reaction MoO2Cl2(g) + 3 SiH4(g) → Mo(s) + SiCl2(g) + 2 SiH3OH(g) + 2 H2(g) | rev-vdW-DF2 (remark: this method missed its lab check, putting depositions too far uphill) | electronic reaction energy: -0.97 eV | reaction free energy with each gas at 1 bar (200 °C): -1.58 eV | reaction free energy with each gas at 1 bar (300 °C): -1.74 eV | reaction free energy with each gas at 1 bar (400 °C): -1.90 eV
reaction Ru(CH2CHCH2)2(cod)(g) + 14 (CH3)2NNH2(g) → Ru(s) + 14 CH3NCH2(g) + 14 HCN(g) + 25 H2(g), cod: 1,5-cyclooctadiene | r²SCAN+rVV10//rev-vdW-DF2 (remark: this method missed its lab check, putting depositions too far uphill) | electronic reaction energy: 30.31 eV | reaction free energy with each gas at 1 bar (200 °C): -3.49 eV | reaction free energy with each gas at 1 bar (300 °C): -9.04 eV | reaction free energy with each gas at 1 bar (400 °C): -14.67 eV
reaction RhF6(g) + 3 H2O(g) → Rh(s) + 3/2 O2(g) + 6 HF(g) | rev-vdW-DF2 (remark: this method missed its lab check, putting depositions too far uphill) | electronic reaction energy: -0.02 eV | reaction free energy with each gas at 1 bar (200 °C): -2.53 eV | reaction free energy with each gas at 1 bar (300 °C): -3.01 eV | reaction free energy with each gas at 1 bar (400 °C): -3.49 eV